Calculated properties

When adsorbed Si(CH$_{3}$)$_{2}$(N(C(CH$_{3}$)(NCH$_{3}$))(CH$_{3}$)) on the Ru(0001) surface is calculated with rev-vdW-DF2 (remark: this method missed its lab check), the formation energy ΔE$_{f}$ with respect to gaseous CH$_{4}$, NH$_{3}$, SiH$_{4}$ and H$_{2}$ is 1.66 eV.
We ran HSE06 (relaxed in HSE06) + transition-state theory with r2SCAN prefactors on an O vacancy in amorphous In-Zn oxide (In:Zn = 2:1) (168-atom sample no. 8) (remark: a learned potential made the glass; not checked against measurements; the highest saddle's energy is only estimated; corrected for the glass's own relaxation) and found that its log10 D (cm²/s) at 100 °C, q = +2 is -21.8, its log10 D (cm²/s) at 200 °C, q = +2 is -17.0, its log10 D (cm²/s) at 300 °C, q = +2 is -13.8 and its log10 D (cm²/s) at 400 °C, q = +2 is -11.7.
When the removal of one surface atom as SiF(g) on OH-terminated 4H-SiC(0001) (one OH per surface Si) with 1.0 OH/nm² replaced by F (0.98 nm² cell) is calculated with r2SCAN+rVV10 (remark: not checked against measurements; an upper bound; on the hexagonally stacked one of this polytype's two terraces; the starting surface has a lower form), the lowest-energy removal cost among the sites examined, any ligands taken off the surface is 9.75 eV.
When the complex formed by a Ga dopant on a Si site and H in an interstitial position in alpha-quartz silicon dioxide (space group P3$_{2}$21, no. 154) (charge +1, spin 1/2, about C1 symmetry, nucleus: Ga with 4 O at 1.74 to 1.92 Å, part of the defect, 1.91 Å from the atom with the most spin) is calculated with PBEsol on HSE06 geometries (remark: HSE06, which gave the structure, may spread the hole too far; the isotropic part lacks core polarization), the isotropic hyperfine parameter a(⁶⁹Ga) is -67.9 MHz and the axial hyperfine coupling constant b of ⁶⁹Ga (with A∥ = a + 2b) is 2.05 MHz.
When a Na dopant on an Al site in YAl$_{3}$N$_{4}$ (space group Cm, no. 8) (an ordered alloy, on the 2a site with 4 N neighbours at a mean 1.95 Å) is calculated with r2SCAN with HSE06 band edges (remark: a further charge may be stable), the highest stable charge state is 0.00 e and the lowest stable net charge is -2 e.
When the gas-phase dissociative ionization e⁻ + GaMe2(SiCl3) → GaMe(SiCl3) + CH3⁺ + 2 e⁻ is calculated with PBE0-D3(BJ)//ωB97X-D3(BJ) (remark: not checked against measurements), the minimum energy thermochemically required for the reaction at 0 K is 13.06 eV.
When the reaction O-H* + MoCl5 → O-MoCl4* + HCl at a full inhibitor layer of butanethiol (bound by BuSH + OH* → C4H9S* + H2O; 2.7 per nm²) on a-TiO$_{2}$ slab with 4.1 surface OH per nm² (1.46 nm² cell) is calculated with r2SCAN+rVV10 (remark: not checked against measurements; a lower path may exist; an unconfirmed saddle; one patch of a glass that a learned potential made), the E$_{TS}$ − E(separated reactants) is -0.03 eV, the activation energy from the adsorbed state is 1.59 eV and the inhibitor-induced shift in transition-state energy (inhibited minus uninhibited surface, each at its best site) is 0.95 eV.
We ran r2SCAN+rVV10 on a freestanding HfO$_{2}$ membrane with (101) faces and 5 cation layers, derived from the tetragonal P42/nmc polymorph (indexed on a 3.6 × 3.6 × 5.2 Å cell, with 1 H2O taken up on each face per 45 Å² cell) (remark: not checked against measurements) and found that its average bond length d$_{avg}$ in cation layer 1 from the surface (mean of both sides of the slab) is 2.119 Å, its average bond length d$_{avg}$ in cation layer 2 from the surface (mean of both sides of the slab) is 2.143 Å and its average bond length d$_{avg}$ in cation layer 3 from the surface (mean of both sides of the slab) is 2.146 Å.